DFT results

We ran r2SCAN ΔSCF on r2SCAN+rVV10 geometries on a surface Co atom (bonded to 9 Co, and to N of the adsorbate; 0.1 Å above the adsorbate-free surface's top heavy atom; one of 3 alike) beside the adsorbed product of the step Ti(NMe2)4 → Ti(NMe2)3* + NMe2* on bare (0001)-oriented cobalt surface (adsorbed at an areal density of 1.19/nm²) (remark: its lab check passed, but had no case like this; its calibration, in a metal, may not carry over; the product may have lower forms; about the mean of a spin-split line) and found that its core-level Co 2p3/2 binding energy (from the Fermi level, calibrated to one measured line) is 778.36 eV.